Simulation summary

When tetragonal bismuth oxybromide (+1.5% [100] uniaxial strain, lateral dimensions fixed) is calculated with optB88-vdW, the mean electron mass is 0.36 electron masses.

We ran PET-MAD-S 1.6+D3(BJ) (machine-learned potential) on ordered Cd0.5Hg0.5I2 [P-4m2] and found that its bulk modulus is 14 GPa.